DFT results

DFT (r2SCAN) predicts that a Zn atom (neighbours O at 1.91, 1.97 and 2.03 Å; H at 1.67 Å; nearest metal Ga at 3.08 Å; 1.58 Å from the defect) at an O vacancy holding one H (charge -1; as H on metal; the missing O was bonded to 2 In, 1 Ga and 1 Zn; nearest metals Zn at 1.6 Å, Ga at 2.2 Å, In at 2.4 Å, Ga at 3.1 Å and In at 3.3 Å) in non-crystalline InGaZnO₄ (remark: not checked against measurements; a learned potential made the glass; metals trap two of the electrons, and in HSE06 such forms are almost never as stable as charge +1; without the cell's charged background, about 0.2 eV higher per unit of positive charge; with the core hole its sign may differ) has an initial-state Zn 1s binding-energy shift (relative to its element's mean in the defect-free film) of 0.43 eV and an initial-state Zn 1s binding-energy shift (relative to the same atom without the defect) of 0.33 eV.